Simulation summary

Compound & Symmetry & Case & lab value & Method & Result \\
\hline
Na1 P1 Sn1 & P4/nmm, No. 129 & - & - & MACE-MPA-0 (machine-learned potential) & lowest q = 0 optical phonon frequency ν$_{opt}$ (minus sign if imaginary) -46.78 cm^-1 \\
ZnTe & P6222 & - & - & PBE+D3 & lowest q = 0 optical phonon frequency ν$_{opt}$ (minus sign if imaginary) 44.05 cm^-1 \\
Ba1 O6 Sr1 Zr2 & R3m, No. 160 & - & - & MACE-MPA-0+D3(BJ) (machine-learned potential) & lowest q = 0 optical phonon frequency ν$_{opt}$ (minus sign if imaginary) -144.0 cm^-1 \\
Ga1 In1 S2 & P-6m2, No. 187 & - & - & r2SCAN+rVV10 & lowest q = 0 optical phonon frequency ν$_{opt}$ (minus sign if imaginary) 21.75 cm^-1 \\
Al1 La1 Na1 O6 Ta1 & F-43m, No. 216 & - & - & CHGNet 0.3.0 (machine-learned potential) & lowest q = 0 optical phonon frequency ν$_{opt}$ (minus sign if imaginary) -188.4 cm^-1 \\
As1 Ba1 P1 Sn2 & P4mm, No. 99 & - & - & PET-MAD-S 1.6 (machine-learned potential) & lowest q = 0 optical phonon frequency ν$_{opt}$ (minus sign if imaginary) 22.74 cm^-1 \\
Hf1 Si6 Ta2 & C222, No. 21 & - & - & PET-OMat-S (machine-learned potential) & lowest q = 0 optical phonon frequency ν$_{opt}$ (minus sign if imaginary) 92.74 cm^-1 \\
low quartz (silicon(IV) oxide) & - & +1% uniaxial strain along [0001] & unstrained SiO2 (quartz, P3121): refractive index 1.54 (at 633 nm), size of the birefringence 0.009 (amethyst quartz); unstrained SiO2 (α-quartz, P3121): electronic permittivity 2.4 & PBE & lowest q = 0 optical phonon frequency ν$_{opt}$ (minus sign if imaginary) 113.9 cm^-1; ⟨ε$_{∞}$⟩ 2.410; long-wavelength refractive index n$_{∞}$ averaged over polarisation directions 1.553; n$_{e}$ − n$_{o}$ 0.013 \\